Computed values

tetragonal Zr8Cu [No. 139]
functional: DFT-HSE06
DOS within ~0.2 eV of E_F: 0.987 states/eV per atom

MoRuGe, (11-20) film, about 8 Å thick (on the ordered crystal's own axes), with Co for the outermost Ru
functional: HSEsol
DOS within ~0.2 eV of E_F: 0.315 states/eV per atom

(11-20)-oriented trigonal BaLaZn2Si2 surface [No. 164], 4.2 Å film
functional: DFT-PBEsol
DOS within ~0.2 eV of E_F: 0.899 states/eV per atom

(1 0 1)-oriented tetragonal Zr2Ni2Sb surface [No. 127], 9.6 Å film
functional: HSEsol
DOS within ~0.2 eV of E_F: 0.437 states/eV per atom

(0 0 1)-oriented orthorhombic Ra2AuO3 surface [No. 71], 20.1 Å film
functional: DFT-r2SCAN
DOS within ~0.2 eV of E_F: 0.068 states/eV per atom

TiMoC2 [R-3m]
functional: N12-SX
DOS within ~0.2 eV of E_F: 0.248 states/eV per atom
⟨v_F⟩: 6.774 10⁵ m/s

LaAg2Sn [P63/mmc], (11-20) surface, 11.9 Å film
functional: r2SCAN+SOC
DOS within ~0.2 eV of E_F: 0.632 states/eV per atom

(0 0 1)-oriented tetragonal Hf2Ta2NbC5 surface [No. 139], 11.2 Å film
functional: HISS
DOS within ~0.2 eV of E_F: 0.227 states/eV per atom

(1 1 0)-oriented tetragonal Ca2Sn2AsP surface [No. 99], 11.8 Å film
functional: BEEF-vdW
DOS within ~0.2 eV of E_F: 0.290 states/eV per atom

(11-20)-oriented rhombohedral Ta2VC2 surface [No. 166], 6.1 Å film
functional: r2SCAN+SOC
DOS within ~0.2 eV of E_F: 0.671 states/eV per atom

monoclinic Ta2V2C3 [No. 12]
functional: DFT-r2SCAN
DOS within ~0.2 eV of E_F: 0.496 states/eV per atom

(11-20)-oriented hexagonal Mo3Ru2Ni surface [No. 187], 5.4 Å film
functional: DFT-HSE06
DOS within ~0.2 eV of E_F: 0.716 states/eV per atom